{"compound": "amorphous Si3N4 with 4.3 NH2 and 4.3 NH per nm²", "system": "reaction N-[C3H7Cl2Si]* + HfCl4 → N-HfCl3* + [C3H7Cl2Si]Cl at a full inhibitor layer of trichloro(propyl)silane (bound by Si(nPr)Cl3 + H* → SiC3H7Cl2* + HCl; 2.6 per nm²), 1.16 nm² cell", "method": "optB88-vdW//r2SCAN+rVV10", "remark": "not checked against measurements; its edge-sharing tetrahedra may be unusually reactive; one patch of a glass that a learned potential made; the slab has a lower form", "energy of the adsorbed products relative to the separated reactants [eV]": 0.29, "overall reaction energy, separated reactants to separated products [eV]": 1.05}
{"compound": "methylated amorphous SiO2 (a model of SiOCH), with 2.8 Si-CH3 and 1.4 OH per nm²", "system": "reaction O-H* + Hf(NMe2)4 → O-Hf(NMe2)3* + HNMe2 (Hf(NMe2)4 = tetrakis(dimethylamido)hafnium) at a full inhibitor layer of bis(dimethylamino)dimethylsilane (bound by SiMe2(NMe2)2 + H* → SiC4H12N* + C2H7N; 0.7 per nm²), 1.45 nm² cell", "method": "rev-vdW-DF2//r2SCAN+rVV10", "remark": "not checked against measurements; one patch of a glass that a learned potential made; the slab may have a lower form", "energy of the adsorbed products relative to the separated reactants [eV]": -1.40, "overall reaction energy, separated reactants to separated products [eV]": -0.73}
{"compound": "surface reaction Zn(C2H5)2F(ads) + RuOF3(ads) → RuO(C2H5)F3(ads) + Zn(C2H5)F(ads) on Ru(0001)", "method": "RPBE//rev-vdW-DF2", "remark": "this method puts whole depositions too far uphill", "surface reaction energy ΔE, each adsorbate in its own cell [eV]": -0.60}
{"compound": "decomposition of adsorbed SiI2N(C(CH3)(NCH3))(CH3) to adsorbed N,N'-dimethylacetamidinate and adsorbed SiI2 over the Ni/Si-terminated (111) surface of NiSi", "system": "Me-amd: N,N'-dimethylacetamidinate", "method": "rev-vdW-DF2", "remark": "not checked against measurements; the surface itself rearranges; a bond is so stretched that an adsorbate may be little more than its pieces", "surface reaction energy ΔE, each adsorbate in its own cell [eV]": -0.39}
{"compound": "the reaction HCOO* → HCO* + O* on W(110)", "method": "rev-vdW-DF2", "remark": "not checked against measurements", "surface reaction energy ΔE, each adsorbate in its own cell [eV]": -1.67}
{"compound": "surface reaction CCHCHCC_ads → CHCC_ads + CHC_ads over Mo(111)", "method": "r2SCAN+rVV10//rev-vdW-DF2", "remark": "not checked against measurements", "surface reaction energy ΔE, each adsorbate in its own cell [eV]": -0.54}
{"compound": "Al–Cl bond cleavage (Al(Me-amd)Cl* → Al(Me-amd)* + Cl*) on the Al/Ni termination of NiAl(110)", "system": "Me-amd: N,N'-dimethylacetamidinate", "method": "optB88-vdW//rev-vdW-DF2", "remark": "this method puts whole depositions too far uphill", "surface reaction energy ΔE, each adsorbate in its own cell [eV]": 0.66}
{"compound": "reaction Ni(Me-amd)* → Ni(CH3NC(CH3)NCH2)* + H* on Ni-terminated δ-Ni2Si(100) (axes b < a < c)", "system": "Me-amd: N,N'-dimethylacetamidinate", "method": "RPBE//rev-vdW-DF2", "remark": "this method puts whole depositions too far uphill", "surface reaction energy ΔE, each adsorbate in its own cell [eV]": 0.35}
{"compound": "H2* + O* → OH* + H* on RuAl (100), Al-terminated surface", "method": "rev-vdW-DF2", "remark": "not checked against measurements", "surface reaction energy ΔE, each adsorbate in its own cell [eV]": -0.41}
{"compound": "P-doped amorphous SiO2 (PSG) with eight Si atoms for every P atom (simulation cell Si32P4O74)", "system": "reaction Si-O + HF → Si-F + H-O of one molecule with one Si-O bond, at one 1.6 Å bond picked as typical, with the attacked Si bonded to 4 O, and the leaving O to 2 Si at an angle of 156° to the bond", "method": "PBE0-D3(BJ) on r2SCAN+rVV10 geometries", "remark": "the same calculation in r2SCAN+rVV10 missed its lab check on reaction energies; the glass is a bond-switching model", "energy of reaction from the separated gas molecule and glass, negative when energetically favored [eV]": 0.23}
{"compound": "surface reaction SiH2Cl(a) → SiH2(a) + Cl(a) on the Si termination of hexagonal MoSi2(10-11)", "method": "RPBE//rev-vdW-DF2", "remark": "not checked against measurements; a pose with a barely broken bond is lower", "surface reaction energy ΔE, each adsorbate in its own cell [eV]": -0.40}
{"compound": "H-Si(111) surface with each top Si atom singly terminated", "system": "etch step (*Si)Si(OH)3 → *Si(OH) + Si(OH)2(g) (Si(OH)2 leaving), 1.15 nm² cell", "method": "HSE06-D3(BJ)//r2SCAN+rVV10 with a CCSD(T) cluster correction", "remark": "r2SCAN+rVV10 missed its lab check on desorption", "net energy change of the reaction ending in isolated products [eV]": 2.21}
{"compound": "the reaction hfac* + NH3* → Hhfac* + NH2* on Cu(111)", "system": "Hhfac: hexafluoroacetylacetone (enol), hfac: hexafluoroacetylacetonate", "method": "optB88-vdW//rev-vdW-DF2", "remark": "not checked against measurements", "surface reaction energy ΔE, each adsorbate in its own cell [eV]": 0.67}
{"compound": "the reaction AlCpI* → AlI* + (Cp)* on Al/Ir-terminated IrAl(110)", "method": "r2SCAN+rVV10//rev-vdW-DF2", "remark": "this method puts whole depositions too far uphill", "surface reaction energy ΔE, each adsorbate in its own cell [eV]": 0.35}
{"compound": "cleavage of hydrogen from surface-bound Co(CH2CHCH2), with Co(CH2CHCH) and H both staying adsorbed, on CoSi2(111) terminated by silicon", "method": "r2SCAN+rVV10//rev-vdW-DF2", "remark": "this method puts whole depositions too far uphill", "surface reaction energy ΔE, each adsorbate in its own cell [eV]": 0.33}
{"compound": "the reaction SiBr2I* → SiBrI* + Br* on Si-terminated HfSi(210) (axes b < c < a)", "method": "optB88-vdW//rev-vdW-DF2", "remark": "not checked against measurements", "surface reaction energy ΔE, each adsorbate in its own cell [eV]": -0.44}
{"compound": "otherwise unpassivated GaN(11-20) surface", "system": "reaction H* + H* → H2(g) (recombinative desorption) at two bonded surface atoms (Ga-H and N-H), 1.14 nm² cell", "method": "ωB97M-V//r2SCAN+rVV10", "remark": "not checked against measurements", "ΔE to the non-interacting products (reaction energy) [eV]": 1.29, "energy of reaction to the adsorbed products (desorption not included) [eV]": 1.13, "ΔE_des of the gaseous product [eV]": 0.16}
{"compound": "surface reaction CCHCHCCHC_ads → CCHCHC_ads + CHC_ads over Ni(111)", "method": "RPBE//rev-vdW-DF2", "remark": "not checked against measurements", "surface reaction energy ΔE, each adsorbate in its own cell [eV]": 0.37}
{"compound": "reaction AlH(CH3)2Cl* + Cu* → Al(CH3)2Cl* + CuH* on Al-terminated θ-CuAl2(001)", "method": "rev-vdW-DF2", "remark": "this method puts whole depositions too far uphill; an adsorbate has partly split; the surface itself rearranges", "surface reaction energy ΔE, each adsorbate in its own cell [eV]": -0.05}
{"compound": "BPSG oxide with atomic ratios B/Si = 3/14 and P/Si = 2/14 (simulation cell Si28B6P4O75)", "system": "reaction Si-O + NH3 → Si-NH2 + H-O of one molecule with one Si-O bond, at one 1.61 Å bond picked as typical, with the attacked Si bonded to 4 O, and the leaving O to 2 Si at an angle of 139° to the bond", "method": "r2SCAN+rVV10", "remark": "this method missed its lab check on reaction energies; the glass is a bond-switching model; other bonds change too", "energy of reaction from the separated gas molecule and glass, negative when energetically favored [eV]": 0.67}
{"compound": "reaction between adsorbed Ti(CH3)Cl3 and adsorbed H giving adsorbed TiCl3 and adsorbed CH4 on Si-terminated C49-TiSi2(021) (indexed with a < c < b)", "method": "r2SCAN+rVV10//rev-vdW-DF2", "remark": "this method puts whole depositions too far uphill; the surface itself rearranges", "surface reaction energy ΔE, each adsorbate in its own cell [eV]": -1.43}
{"compound": "Pt(111) at a terrace loading of 0.9 F/nm²", "system": "etch step *PtF + *F → PtF2(g) (the Pt is an adatom, and takes F from the terrace), 1.07 nm² cell", "method": "r2SCAN+rVV10", "remark": "not checked against measurements; its electronic state is in doubt; the product is barely a minimum", "ΔE_rxn before desorption of the products [eV]": 0.27}
{"compound": "decomposition of adsorbed CH2CHC to adsorbed CH2 and CHC over Co/Si-terminated CoSi(100) with 15.4 preadsorbed silicon atoms per square nanometer", "system": "1.17 nm² cell", "method": "RPBE//rev-vdW-DF2", "remark": "not checked against measurements; the surface itself rearranges", "surface reaction energy ΔE, each adsorbate in its own cell [eV]": 0.04}
{"compound": "Si2H6* + Br* → SiH3SiH2* + HBr* on Si-terminated Mo3Si(110)", "method": "RPBE//rev-vdW-DF2", "remark": "not checked against measurements; an adsorbate has partly split", "surface reaction energy ΔE, each adsorbate in its own cell [eV]": 0.56}